DFT results

[a search for hops corrected in HSE06 (with a learned potential, which alone relaxed some or all structures)] MgHfO3 (P6_3cm), ion: Cu, by: interstitial, directions: 1: lowest barrier to long-range interstitial Cu migration with the HSE06 hybrid functional = 0.4 eV
[r2SCAN+DMFT at 600 K with a fixed double counting, paramagnetic] Cr3Te4 (C2/m), double counting: fixed, kelvin: 600: band gap of the paramagnetic state from DMFT = 0.0 eV, largest persistent on-site moment along one axis in the paramagnetic DMFT solution = 3.78 μ_B, maximum instantaneous local moment along a single axis (DMFT) = 3.94 μ_B
[HSE] MgCd2O3 (Cmc2_1): calculated bandgap energy = 2.28 eV
[r²SCAN] Ni5GaAs (P4/mmm): V/N = 11.9 Å³ per atom
[r²SCAN] BaTi3O7 (P2_1/m): self-trapped hole (STH) binding energy = 0.64 eV, single-particle level of the hole polaron measured from the VBM = 1.75 eV
[r²SCAN] YCu3Ti4O12 (Im-3): V/N = 10.2 Å³ per atom
[r2SCAN+rVV10] Ba6Sc2HfNbO12Br2 (P4mm) (remark: the magnetic order is undecided): net magnetic moment μ = 0.03 μB/atom
[r2SCAN with independent particles and HSE06's gap, at 589 nm] Sr9Lu3ScGa2O18 (P-3c1), gap: HSE06, wavelength: 589, thickness: 500: real part of the refractive index at 589 nm (provided the direct gap exceeds the photon energy) = 1.94, optical birefringence at λ = 589 nm (provided ħω is below the direct bandgap) = 0.074